{"compound": "Au4Nb11Ca", "space_group": "Cc", "system": "far configuration", "method": "hybrid DFT (HSE06)", "remark": "doubtful: it includes the strain energy of another functional's geometry", "interaction energy of the pair (negative for attraction) [eV]": 0.060}
{"compound": "Mg11AuZn2Ga2", "space_group": "P1", "system": "far pair", "method": "DFT (PBEsol)", "remark": "doubtful: the cell, or its vacuum, may be too small for this result", "interaction energy of the pair (negative for attraction) [eV]": -0.106}
{"compound": "PdMg7C4", "space_group": "Immm", "system": "near pair", "method": "PBEsol+SOC", "remark": "doubtful: it includes the strain energy of another functional's geometry", "interaction energy of the pair (negative for attraction) [eV]": -0.373}
{"compound": "Ge14Sb2Se19", "space_group": "P1", "system": "near pair", "method": "BEEF-vdW", "remark": "doubtful: it includes the strain energy of another functional's geometry", "interaction energy of the pair (negative for attraction) [eV]": -1.225}
{"compound": "InSn5O3F3Br3", "space_group": "P1", "system": "close pair", "method": "HISS", "remark": "doubtful: it includes the strain energy of another functional's geometry", "interaction energy of the pair (negative for attraction) [eV]": -0.831}
{"compound": "V6Ni6O19Cl2", "space_group": "P1", "system": "far configuration", "method": "PET-OMat-S (machine-learned potential)", "remark": "doubtful: the cells may differ in a second way, such as a distortion that only some of them made, so their differences needn't come from the stated change", "interaction energy of the pair (negative for attraction) [eV]": 0.352}
{"compound": "SrMo6PS7", "space_group": "P1", "system": "middle pair", "method": "hybrid DFT (HSE06)", "remark": "doubtful: it includes the strain energy of another functional's geometry", "interaction energy of the pair (negative for attraction) [eV]": -0.715}
{"compound": "Ir11TaNb4", "space_group": "Ama2", "system": "far configuration", "method": "PET-OMat-S (machine-learned potential)", "interaction energy of the pair (negative for attraction) [eV]": 0.081}
{"compound": "Ga3Pt2Rh10La6As9", "space_group": "C2", "system": "middle dopant–dopant configuration", "method": "DFT (r2SCAN)", "remark": "doubtful: the cells may differ in a second way, such as a distortion that only some of them made, so their differences needn't come from the stated change", "interaction energy of the pair (negative for attraction) [eV]": -0.251}
{"compound": "Ge3Ga2Si31", "space_group": "Fmm2", "system": "far configuration", "method": "DFT (PBEsol)", "remark": "doubtful", "interaction energy of the pair (negative for attraction) [eV]": 0.059}
{"compound": "Ni2Pd2ScY11", "space_group": "P1", "system": "middle dopant–dopant configuration", "method": "DFT (PBEsol)", "interaction energy of the pair (negative for attraction) [eV]": -0.085}
{"compound": "W12V13Ti2", "space_group": "Cm", "system": "far configuration", "method": "PET-OMat-S (machine-learned potential)", "interaction energy of the pair (negative for attraction) [eV]": -0.114}
{"compound": "Sn2Cd2Ag4Te7Se", "space_group": "P1", "system": "near pair", "method": "DFT (LDA)", "remark": "doubtful: it includes the strain energy of another functional's geometry", "interaction energy of the pair (negative for attraction) [eV]": 0.008}
{"compound": "Al4Sc4SO11", "space_group": "P1", "system": "far configuration", "method": "CHGNet 0.3.0 (machine-learned potential)", "interaction energy of the pair (negative for attraction) [eV]": -0.278}
{"compound": "As14Be2Te19", "space_group": "P1", "system": "far pair", "method": "HSE06+D3(BJ)", "remark": "doubtful: it includes the strain energy of another functional's geometry", "interaction energy of the pair (negative for attraction) [eV]": -2.491}
{"compound": "Cu11LiPt4", "space_group": "Pmmm", "system": "middle dopant–dopant configuration", "method": "SevenNet-l3i5 (machine-learned potential)", "interaction energy of the pair (negative for attraction) [eV]": 0.048}